We ran PBE0 on cubic Cs₂PbCdF₆ in Fm3̄m and found that its net spin moment is 0.00 μ_B/atom. We ran DFT (r2SCAN) on triclinic Cs₃NiO₂(TeO₃) in P1̄ and found that its enthalpy of formation is -1.46 eV per atom. When tetragonal Na₂CdCl₄ in I4̄2d is calculated with r²SCAN+rVV10, the net spin moment is 0.00 μ_B/atom. We ran r²SCAN+U on orthorhombic LiMn₂BO₆ in Fdd2 and found that its volume is 8.6 Å³/atom. When orthorhombic NbMoIr₂ in Pmm2 is calculated with DFT (r2SCAN), the D_calc is 15.56 g cm⁻³, the formation energy with respect to competing phases is 62 meV/atom, the crystal binding energy relative to isolated atoms is 7.00 eV per atom and the electronic density of states at the Fermi level N(EF) is 0.87 per eV per atom. We ran DFT (r2SCAN) on trigonal RhCu₂ in P3̄m1 (non-spin-polarized) and found that its calculated Eg is 0.00 eV. We ran r²SCAN+U on CuCrF6 in P2/c and found that its D_calc is 4.28 g cm⁻³ and its formation energy with respect to competing phases is 5 meV/atom. When rhombohedral HgMnF₆ in R3̄ is calculated with hybrid DFT (HSE06), the decrease in HSE06 Eg on switching to the FM configuration is 0.13 eV and the FM-state bandgap (HSE06) is 4.36 eV.